Task: estimate the r2SCAN result for Zr<sub>3</sub>CN<sub>2</sub> (P-3m1, No. 164) (at the lattice parameters of Ti<sub>3</sub>CN<sub>2</sub>).
Answer: density of states within about 0.2 eV of the Fermi energy 0.239 states/eV per atom, unscreened plasma energy averaged over polarisation directions 8.491 eV, bare in-plane plasma frequency ω<sub>p</sub>,ab 8.427 eV, Drude plasma frequency for light polarized along c 8.617 eV, orientation-averaged ρλ product 7.446 10⁻¹⁶ Ω m² and in-plane ρλ product 7.555 10⁻¹⁶ Ω m²

Q: What does r2SCAN give for SrAuZn<sub>2</sub>Ge (I4mm, No. 107)?
A: The density of states within about 0.2 eV of the Fermi energy is 0.290 states/eV per atom, the unscreened plasma energy averaged over polarisation directions is 5.425 eV, the bare in-plane plasma frequency ω<sub>p</sub>,ab is 4.883 eV, the Drude plasma frequency for light polarized along c is 6.372 eV, the orientation-averaged ρλ product is 15.45 10⁻¹⁶ Ω m² and the in-plane ρλ product is 17.06 10⁻¹⁶ Ω m².

Task: estimate the LDA+SOC result for W3Mo3SnGe (R3) (on the lattice of Nb3Mo3SnGe).
Answer: density of states within about 0.2 eV of the Fermi energy 0.539 states/eV per atom

Task: estimate the r²SCAN+rVV10 result for LaYCo (Immm).
Answer: density of states within about 0.2 eV of the Fermi energy 0.820 states/eV per atom

Task: estimate the rev-vdW-DF2 result for Sc2GeS (R-3m).
Answer: density of states within about 0.2 eV of the Fermi energy 0.326 states/eV per atom and avg. Fermi velocity v<sub>F</sub> 4.314 10⁵ m/s

Q: What does r2SCAN give for Ru<sub>3</sub>Pt<sub>2</sub>Ni (P4/mmm, No. 123)?
A: The density of states within about 0.2 eV of the Fermi energy is 1.192 states/eV per atom.

Task: estimate the HISS result for SrMg<sub>2</sub>In (F-43m, No. 216) (remark: doubtful).
Answer: density of states within about 0.2 eV of the Fermi energy 0.383 states/eV per atom and avg. Fermi velocity v<sub>F</sub> 7.806 10⁵ m/s

Q: What does vdW-DF-C09 give for PdCu4 (I4/m) (+2.25% uniaxial strain along [001])?
A: The density of states within about 0.2 eV of the Fermi energy is 0.312 states/eV per atom, the strain energy E<sub>s</sub> is 1.335 meV per atom and the uniaxial stress σ (positive in tension) is 1.672 GPa.

Q: What does LDA give for Rh<sub>3</sub>Al<sub>5</sub> (Fmm2, No. 42)?
A: The density of states within about 0.2 eV of the Fermi energy is 0.407 states/eV per atom.

Task: estimate the HSE06 result for Mg<sub>3</sub>Au<sub>2</sub>Cu (Cmmm, No. 65).
Answer: density of states within about 0.2 eV of the Fermi energy 0.256 states/eV per atom

Q: What does PBEsol+SOC give for Mn2CoZn (P4mm) (at 2.5 GPa)?
A: The density of states within about 0.2 eV of the Fermi energy is 0.969 states/eV per atom, the largest local spin magnetic moment μ<sub>spin</sub> is 3.204 μB and the maximum absolute local orbital moment is 0.041 μB.

Q: What does LAK give for YNi<sub>2</sub>GeP (I4mm, No. 107) (at the lattice parameters of YRu<sub>2</sub>GeP)?
A: The density of states within about 0.2 eV of the Fermi energy is 0.438 states/eV per atom.

Task: estimate the SG4 result for La4SnSe3 (I4/mmm) (-0.8% uniaxial strain along [100]).
Answer: density of states within about 0.2 eV of the Fermi energy 0.434 states/eV per atom, strain energy E<sub>s</sub> 1.025 meV per atom and uniaxial stress σ (positive in tension) -1.396 GPa

Task: estimate the HSE06 result for CTi<sub>2</sub> (P-3m1, No. 164).
Answer: density of states within about 0.2 eV of the Fermi energy 0.427 states/eV per atom and avg. Fermi velocity v<sub>F</sub> 3.956 10⁵ m/s

Q: What does WC give for Nb<sub>3</sub>N (P-6m2, No. 187) (at the lattice parameters of Re<sub>3</sub>N)?
A: The density of states within about 0.2 eV of the Fermi energy is 0.766 states/eV per atom and the avg. Fermi velocity v<sub>F</sub> is 3.904 10⁵ m/s.

Task: estimate the r2SCAN result for Ti<sub>3</sub>Ru (Pm-3n, No. 223).
Answer: density of states within about 0.2 eV of the Fermi energy 1.339 states/eV per atom